Calculated properties

MgO in Fm-3m, Co on Mg's site, charge +1
functional: r2SCAN + T-matrix
remark: not checked against measurements; the defect's scattering is probably a little low; a charged defect's resonance can depend on the cell's size
minimum resonant phonon-scattering frequency, sharp or broad, from the phase shifts δ(ω): 14 THz

β-Si3N4 in No. 176, iron-on-silicon substitution (Fe_Si), charge -2, 4 unpaired electrons
functional: r2SCAN + T-matrix
remark: not checked against measurements; the defect's scattering is probably a little low; a charged defect's resonance can depend on the cell's size; leaves out scattering by the defect's spin or reorientation; this method makes the pure crystal's conductivity far too high
minimum resonant phonon-scattering frequency, sharp or broad, from the phase shifts δ(ω): 3.2 THz

diamond (C), substitutional manganese, charge +1, 2 unpaired electrons
functional: PBEsol (partly with r2SCAN force constants) + T-matrix
remark: not checked against measurements; leaves out scattering by the defect's spin or reorientation; from a small supercell, whose images affect the defect strongly
minimum resonant phonon-scattering frequency, sharp or broad, from the phase shifts δ(ω): 6.7 THz

4H-SiC in No. 186, germanium-on-carbon substitution (Ge_C), 4H polytype, hexagonal (h) C site, neutral
functional: r2SCAN + T-matrix
remark: not checked against measurements
minimum resonant phonon-scattering frequency, sharp or broad, from the phase shifts δ(ω): 5.4 THz